Calculated properties

Q: What does r2SCAN give for Ti3Te2Se2 [C2/m]?
A: The average Ti Bader charge is 1.43 e, the average Te Bader charge is -0.99 e and the average Se Bader charge is -1.15 e.

Task: estimate the r2SCAN result for Na4CeTb3S8 [R-3m].
Answer: net magnetic moment excluding Tb 4f moments 1 μB per formula unit and magnetization excluding the Tb 4f moments 0.031 T

Task: estimate the r2SCAN+rVV10 result for PdSn4Se3 [Pm].
Answer: DOS at the Fermi level 0.19 per eV per atom

Q: What does r2SCAN give for CaSbAsO6 [P-31c]?
A: The pressure derivative of the band gap is 47.1 meV/GPa, the calculated band-gap deformation potential dE_g/d ln V is -5.06 eV, the calculated derivative of the smallest direct gap with respect to ln V is -5.31 eV and the bulk modulus is 107 GPa.

Task: estimate the r2SCAN result for monazite-type strontium selenate.
Answer: mean Bader basin volume V_Bader of Sr 16.6 Å^3, mean Bader basin volume V_Bader of Se 8.1 Å^3 and mean Bader basin volume V_Bader of O 15.7 Å^3

Q: What does r2SCAN give for YPd4Au5 [C2/m]?
A: The real part of the dielectric function at 633 nm is -4.1 and the imaginary part of the relative permittivity at 633 nm is 19.

Q: What does r2SCAN+rVV10 shifted to the HSE06 gap give for RbPdInCl6 [P312]?
A: The direct absorption edge (α = 1 μm⁻¹) is 2.80 eV, the calculated optical absorption onset relative to Eg is 0.04 eV, the direct absorption edge (α = 10 μm⁻¹) is 4.32 eV, the coefficient of direct absorption for 589 nm light is 0.00 per μm and the ideal solar cell efficiency for a 0.5 μm thick absorber with direct absorption only is 2.7 %.

Task: estimate the r2SCAN result for PmYU2P4 [P2/m].
Answer: cell volume per atom 23.4 Å³ per atom

Task: estimate the r2SCAN+U+rVV10 result for Cs2MnBr2Cl4 [I4/mmm].
Answer: valence-band hole effective mass within the ab plane 2.4 m_e and hole effective mass along c 1.2 m_e

Task: estimate the r2SCAN result for Zr2TiNi2 [Immm].
Answer: real part of the dielectric function at 633 nm -9.0 and imaginary part of the relative permittivity at 633 nm 22

Q: What does r2SCAN give for Rb2KRuF6 [C2/m]?
A: The Ru magnetic moment is 0.64 Bohr magnetons.

Task: estimate the r2SCAN+rVV10 result for CsTlIn2Br8 [I-4].
Answer: average Cs Bader charge 0.85 e, average Tl Bader charge 0.75 e, average In Bader charge 1.48 e and average Br Bader charge -0.57 e

Q: What does r2SCAN give for Ir-193 Moessbauer spectrometry of BaIr2Zn [R-3m]?
A: The isomer shift (IS) at the Ir site relative to Ir metal is 1.12 mm/s.

Q: What does r2SCAN give for Mg3Cu2Zn7 [R-3m]?
A: The shear modulus μ is 53.8 GPa, the Young's modulus (Y) is 134 GPa, the ν is 0.24, the ρ_calc is 5.93 g/cm³, the bulk modulus is 85.5 GPa and the universal anisotropy is 0.11.

Q: What does r2SCAN give for CaCuGa [C2/m]?
A: The electric field gradient Vzz at Ca is 0.94 ×10²¹ V/m², the calcium electric field gradient (EFG) asymmetry parameter is 0.36, the unsigned quadrupole coupling constant (QCC) of Ca is 0.924 MHz, the highest ν_NQR(Ca) is 0.196 MHz, the electric field gradient Vzz at Cu is 2.59 ×10²¹ V/m² and the copper electric field gradient (EFG) asymmetry parameter is 0.80.

Task: estimate the r2SCAN result for Sr2CdZrS5 [Cmc21].
Answer: E above hull 39 meV per atom, crystal binding energy relative to isolated atoms 4.64 eV atom⁻¹ and ρ_calc 4.13 g/cm³